Simulation summary

Q: What does DD-PBE0 on HSE06 geometries give for a B atom occupying a Si lattice site next to a Mg atom occupying a Si lattice site (B<sub>Si</sub>–Mg<sub>Si</sub>) in beta-silicon nitride (charge 0, spin 1/2, about C1 symmetry, nucleus: Si with 4 N at 1.63 to 2.03 Å, 2.74 Å from the atom with the most spin) (remark: the isotropic part lacks core polarization)?
A: The isotropic hyperfine interaction with the ²⁹Si nucleus is -19.3 MHz and the b(²⁹Si) (A∥ = a + 2b) is -4.65 MHz.

Task: estimate the r2SCAN-D4/SMD//B3LYP-D4 result for Si–Si bond oxidation by H<sub>2</sub>SO<sub>5</sub> in water at a SiF<sub>2</sub>-Si edge site of the H-capped Si10 cage cluster modeling Si(100) (1 mol dm⁻³ preassociated etchant, 3 further water molecules treated explicitly, oxidation in more than one elementary step) (remark: this method missed its lab check; the change with temperature is unreliable).
Answer: log10 of the per-bond transition state theory rate in s⁻¹ at 80 °C with 1 M preformed etchant complex 0.9 and log10 of the per-bond transition state theory rate in s⁻¹ at 130 °C with 1 M preformed etchant complex 1.1

Task: estimate the r2SCAN+rVV10 result for the reaction O-Mn(C5H5)* + H2O → O-Mn(OH)* + CpH (co-reactant's ligand exchange; following O-H* + MnCp2 → O-Mn(C5H5)* + CpH; the grafted Mn is bonded to one O and one OH of the surface) on alpha-cristobalite SiO<sub>2</sub> (101) surface, single silanol coverage 4.9 /nm² (A = 1.63 nm² per surface cell) (remark: the reference surface isn't in its lowest form; the reference surface relaxed to a lower form).
Answer: interatomic distance of the newly created Mn-O bond in the reaction product 1.88 angstrom

Task: estimate the TASK on r2SCAN+rVV10 geometries result for Te-site-doped 2H-MoTe<sub>2</sub> (P63/mmc) with an atomic ratio I/(Te + I) of 2.08% (5.4×10²⁰ cm⁻³) (bulk layered structure, periodically repeated neutral impurities, r2SCAN+rVV10 lattice of the pure host, spin-orbit coupling not included) (remark: the same calculation in HSE06 missed its lab check).
Answer: rigid-band optical mass m*<sub>opt</sub> along c of the undoped crystal at matched electron density 1.23 m₀ and optical effective mass perpendicular to the c axis (undoped host, rigid bands, same electron concentration) 0.603 m₀

Task: estimate the DFT (r2SCAN) result for an Ag atom occupying a Hf lattice site (Ag<sub>Hf</sub>) in tetragonal hafnia (remark: the spin is unsure).
Answer: Ag site-projected magnetic moment inside the PAW augmentation sphere, defect charge -4 0.01 μB

Q: What does LAK on r2SCAN geometries give for an In atom (bonded to 4 O; to 5 O without the defect; 2.54 Å from the defect) at an O vacancy holding one H (charge +1; as H on metal; the missing O was bonded to 1 In, 1 Ga and 2 Zn; nearest metals Ga at 1.8 Å, Zn at 2.0 Å, In at 2.5 Å, Zn at 2.6 Å and Ga at 3.2 Å) in In-Ga-Zn oxide (amorphous, 1:1:4 metal atomic ratio) (remark: such values missed their lab check, which had only other elements; a learned potential made the glass)?
A: The quadrupole coupling constant C_Q of ¹¹⁵In is 263 MHz.

Task: estimate the hybrid DFT (HSE06) result for a substitutional nitrogen impurity (N_O) in an amorphous oxide of Ga and Zn in the atomic ratio 2:1 (site-averaged) (remark: a learned potential made the glass; not checked against measurements, and a related check on crystals missed; the RPA puts such levels lower in energy).
Answer: (+/-) transition level below the conduction band 1.44 eV

Q: What does HISS give for missing O atom with H added, near the boundary of amorphous SiO<sub>2</sub> on amorphous InGaZnO<sub>4</sub> (model 2) (at a depth of 6.6 Å in amorphous InGaZnO<sub>4</sub> from interface 1) (remark: one site in one model; the defect moves or rebonds away from this site; a lower structure may be missing; the passivant doesn't stay bonded at the defect; an unsure charge correction; its depth differs with its charge; not checked against measurements)?
A: The energy released on binding a free H atom, with the Fermi level at the valence-band maximum of amorphous InGaZnO<sub>4</sub> is 5.70 eV, the H binding energy with E<sub>F</sub> at midgap of a-InGaZnO<sub>4</sub> (free-atom reference, positive = bound) is 3.93 eV and the energy gain on capture of a free H atom (positive if bound), Fermi level at the a-InGaZnO<sub>4</sub> conduction band minimum is 2.15 eV.

Q: What does r2SCAN+rVV10 give for a short-circuited metal-insulator-metal stack (metal: Pt(111), insulator: wurtzite Al<sub>0.67</sub>Sc<sub>0.33</sub>N(0001)) (8 cation planes thick, ordered alloy with zigzag chains of the rarer cation, fcc Pt strained to fit the film, abrupt single-domain model, polarized from bottom to top, with one N vacancy in the layer of cation plane 7 from the bottom, one per 55 Å², neutral cell, planes counted from the interface that the polarization points away from) (remark: not checked against measurements)?
A: The layer-projected DOS at the Fermi energy, cation layer 7 is 0.0078 per eV per cation and the layer-projected DOS at the Fermi energy, cation layer 8 is 0.018 per eV per cation.

Task: estimate the TASK result for interstitial H near the interface of amorphous Al2O3 on ZnO(11-20) (5.5 Å from interface 1 on the ZnO side, binds 1 O when charged +1 and 3 Zn when charged -1) (remark: one site in one model; the same calculation in HSE06 missed its lab check).
Answer: (+1/-1) charge transition level above the VBM of ZnO 2.18 eV

Q: What does RPBE ΔSCF on r2SCAN+rVV10 geometries give for a surface Ru atom (bonded to H and 9 Ru, and to C and Si of the adsorbate; 0.1 Å above the adsorbate-free surface's top heavy atom; one of 2 alike) beside the adsorbed product of the step SiMe3(NMe2) → SiMe3* + NMe2* on clean Ru(0001) surface (0.99 nm⁻² coverage) (remark: its lab check passed, but had no case like this; the product may have lower forms)?
A: The binding energy of the Ru 3d5/2 photoemission line (zero at the Fermi level, calibrated using one measured line) is 279.75 eV and the Ru 3d5/2 BE shift from the substrate signal is -0.25 eV.

Task: estimate the harmonic transition-state theory on rev-vdW-DF2 result for the conversion of adsorbed (CH<sub>3</sub>)<sub>3</sub>CNH<sub>2</sub> to adsorbed CH<sub>3</sub>C(CH<sub>2</sub>)(CH<sub>3</sub>)NH<sub>2</sub> plus adsorbed hydrogen on Rh(111) covered beforehand by 1.3 hfac per nm² (1.57 nm² cell, hfac: hexafluoroacetylacetonate) (remark: this method missed its lab check on clean surfaces' barriers; any barrier to entering the layer is left out; may be too fast, as any rise to the separated fragments isn't counted).
Answer: log10 of the reactive uptake coefficient at 300 °C, excluding site blocking by the layer 0.0

Task: estimate the hybrid DFT (HSE06) result for a Li atom occupying a Ga lattice site next to Li at an interstitial site (Li<sub>Ga</sub>–Li<sub>i</sub>) in wurtzite gallium(III) nitride (charge +1, spin 1, about Cs symmetry, nucleus: N with 3 Ga at 1.94 to 1.98 Å and 1 Li at 1.96 Å, with the most spin, mean of 2 alike).
Answer: p-projected spin magnetization within the atom's PAW sphere 0.510 electrons

Q: What does RPBE//rev-vdW-DF2 give for the reaction NiCp(NO)* → Ni(Cp)* + NO* on Ni-terminated δ-Ni2Si(100) (axes b < a < c) precovered with 13.4 Si per nm² (1.05 nm² cell) (remark: it binds differently on the clean surface)?
A: The coverage-induced shift of the transition-state energy from its clean-surface value, both relative to the gas phase is 0.26 eV.

Q: What does PBEsol on HSE06 geometries give for an Al atom occupying a Mg lattice site next to a N atom occupying an O lattice site (Al<sub>Mg</sub>–N<sub>O</sub>) in cubic magnesia [#225] (charge +1, spin 1/2, about C2v symmetry, nucleus: Al with 5 O at 1.95 to 1.99 Å and 1 N at 1.98 Å, part of the defect, 1.98 Å from the atom with the most spin)?
A: The ²⁷Al quadrupolar coupling constant is -5.83 MHz and the local spin population from Voronoi analysis is -0.004 electrons.

Q: What does ωB97M-V/SMD//B3LYP-D4 with no outer waters and a literature proton hydration energy give for the loss of H⁺ from the neutral complex [Au(HSO<sub>4</sub>)(H<sub>2</sub>O)] to give [Au(SO<sub>4</sub>)(H<sub>2</sub>O)]⁻ in water (ligand, in any protonation state: sulfate) (remark: this method missed its lab check; the method's mean absolute error on like measurements is 4.1 log units)?
A: The pK_a at 25 °C is -3.3 and the Δ<sub>r</sub>G° at 25 °C is -18.6 kJ/mol.